{"formula": "O on B's site beside O on N's site in free-standing monolayer h-BN", "xc": "HSE06", "remark": "the same atoms are lower as another defect; the conduction band edge is a weakly bound state; such values missed their lab check", "transition level below conduction band (+1/0) [eV]": 5.76, "transition level below conduction band (0/-1) [eV]": 0.84}